Calculated properties

When Pd6YSr (space group Fm-3m) is calculated with r²SCAN, the ΔE_f is -0.61 eV/atom.
When BiLu2LaO6 (space group Pmn21) is calculated with PBE, the net magnetization is 0.00 Bohr magnetons per atom.
We ran PBE on AuCu3-type Pb3La and found that its calculated density is 10.24 g/cm^3, its decomposition energy (negative if stable) is -18 meV per atom, its E_coh is 3.71 eV/atom and its DOS at E_F is 0.79 per eV per atom.
When layered antiperovskite Li7O2Br3 (space group I4/mmm) is calculated with r2SCAN0, the ΔE_f is -1.89 eV/atom.